Fe4Co6MnNi5 in #69; GGA-PBE; average distance d_avg from Mn to the 12 nearest atoms 2.529 angstrom